| crystal | space group | case | method | EA [eV] |
|---|---|---|---|---|
| copper indium sulfide | - | thin film exposing the (010) face, about 8 Å thick (on the ordered crystal's own axes), with Te for the outermost S | r2SCAN | 4.08 |
| Mg$_2$Cd$_3$Te$_5$(1 0 0) slab | No. 5 | 20.4 Å film | TM | 4.14 |
| wolframite-type gallium tantalate(0 0 1) slab | - | 7.4 Å film | SCAN+rVV10 | 3.73 |
| KVCl6 | F-43m | (110) surface, 17.0 Å film | LDA | 6.50 |
| MgHgS2 | Pmc21 | (010) surface, 21.0 Å film | HSE06 | 4.49 |
| K2OsBr6 | C2/m | (001) surface, 17.8 Å film | HSE12 | 4.45 |
| BiAs$_3$S$_6$ | No. 11 | isolated sheet, 1 layer | r²SCAN+D3(BJ) | 4.46 |
| Ba2CN2I2 | C2/m | (010) surface, 7.1 Å film | r²SCAN+SOC | 1.44 |